Calculated properties

r2SCAN meta-GGA run on PrNiC2 (Amm2) finished: bulk modulus = 149 GPa
r2SCAN meta-GGA run on luzonite-type InGa3P4 (P-43m) finished: bulk modulus = 82 GPa
r2SCAN meta-GGA run on Li2CuSi (F-43m) finished: bulk modulus = 74 GPa
r2SCAN meta-GGA run on Mg4Ni6Ge2AsO16 (C2/m) finished: bulk modulus = 176 GPa
r2SCAN+rVV10 run on SnPo (R3m) finished: bulk modulus = 33 GPa
r2SCAN+rVV10 run on Li3ScTi4Co2Ni3Ge5 (P1) finished: bulk modulus = 146 GPa
r2SCAN meta-GGA run on Na7Sr8Mg9 (P-3m1) finished: bulk modulus = 15 GPa
r2SCAN+rVV10 run on Li2Ge2TeSe2 (R-3m) finished: bulk modulus = 50 GPa
r2SCAN meta-GGA run on Hf3Be2Ge2 (Immm) finished: bulk modulus = 145 GPa
r2SCAN meta-GGA run on ScMnFeAl (F-43m) finished: bulk modulus = 99 GPa
r2SCAN meta-GGA run on CaMgAl4C4 (P2/m) finished: bulk modulus = 136 GPa
r2SCAN+U run on Ca2Cu3O5 (Cmmm) finished: bulk modulus = 127 GPa